TaNbO5 in P2/m | DFT-PBE | computed band gap: 1.86 eV
3C-SiC in F-43m, +2% biaxial strain in the (001) plane, other dimensions held | PBE+D3(BJ) | computed band gap: 1.19 eV [experimental value: unstrained SiC (3C, F-43m): band gap = 2.2 eV (298 K)]
MgZn3Cd2O6 in Cm, (100) plane strained biaxially by +2% | DFT-PBE | computed band gap: 0.54 eV
ordered AlTe0.5Se0.25S0.25 in P3m1, +3% (0001) biaxial strain, out-of-plane dimension fixed | r2SCAN+D4 | computed band gap: 1.29 eV
BiSbSe2Te, sheet | hybrid DFT (HSE06) | computed band gap: 1.32 eV
ordered Cs0.5Li0.5Te0.25Se0.75 in P3m1, at 0.5 GPa | WC | computed band gap: 0.83 eV
B2S3 in R-3c | rev-vdW-DF2 | computed band gap: 1.20 eV [experimental value: B2S3 (phase not stated): band gap = 3.7 eV]
ordered Mg0.5Zn0.5WO3 in R3 | BLYP | computed band gap: 0.00 eV